- ordered Si₀.₁₂₅Ge₀.₈₇₅ (P-4m2), -3% uniaxial deformation along [001]: GFN1-xTB (tight binding) energy relative to the unstrained cell 4.616 meV/atom, uniaxial stress, positive in tension -1.986 GPa
- Ir3Ge (Fm-3m): SevenNet-l3i5 (machine-learned potential) lowest optical phonon at the zone centre (negative if imaginary) 32.24 cm⁻¹
- β-Y₂NCl₃, -1.2% uniaxial deformation along [010]: DFT (r2SCAN) longest distance from N to its first shell of neighbours 2.277 Å, mean transverse strain 0.434 %
- BaLi₂Ga (R-3m): DFT-PBEsol volume 26.4 Å³ per atom
- MgCd₂HgS₄ (I-42m), +1.6% uniaxial deformation along [100]: DFT (LDA) mean electron mass 0.12 electron masses
- Se₂S (P1), biaxial ε_∥ = -1.2%, (001) plane: rev-vdW-DF2 hole mass (harmonic mean over directions) 0.618 m_e, energy relative to the unstrained cell 0.609 meV/atom, mean in-plane stress, positive in tension -0.217 GPa
- ordered WTe₁.₇₅S₀.₂₅ (Pm), biaxial ε_∥ = -0.75%, (001) plane: HSE06+D3(BJ) density of states within about 0.4 eV of the Fermi level 0.133 states/eV per atom
- silica (P6₃22), -3% uniaxial deformation along [1-100]: HSE06+BSE binding energy of the lowest direct exciton 1.340 eV, refractive index at 589 nm with excitons 1.529 [experiment: unstrained SiO2 (amorphous): refractive index 1.458 (visible); unstrained SiO2 (α-quartz, P3121): exciton binding energy 0.6 eV (single crystal, approximate, absorption edge minus first exciton peak)]
- ordered Ga₀.₇₅Al₀.₂₅N (P3m1), +0.8% uniaxial deformation along [0001]: DFT-PBEsol mean electron mass 0.20 electron masses
- MgTiGa₂ (P4/mmm): optB88-vdW energy of formation -0.32 eV per atom
- ordered InAs₀.₅P₀.₅ (Imm2): PET-OMAD-S (machine-learned potential) transverse speed of sound in a polycrystal 2.187 km/s, elastic Debye temperature 261.8 K
- Ga₂AlN₂Sb (P3m1): LDA (VWN) density of states within about 0.2 eV of the Fermi level 0.190 states/eV per atom
- Ta₅Pb₂C₃ (R-3m): PET-OMAD-S (machine-learned potential) bulk modulus 175 GPa
- FePb₄S₂Te₃ (I4mm): PET-OMat-S (machine-learned potential) energy of formation -0.23 eV per atom
- Ni2AgCu4 (Imm2): PET-OMat-S (machine-learned potential) shear modulus (Hill average) 48.03 GPa, Young's modulus (Hill average) 130.0 GPa, Poisson's ratio (Hill average) 0.353, longitudinal speed of sound in a polycrystal 4.785 km/s, transverse speed of sound in a polycrystal 2.280 km/s, elastic Debye temperature 330.7 K
- Cs₂SI₂Br₄ (I4/mmm): PET-MAD-S 1.6 (machine-learned potential) bulk modulus 11 GPa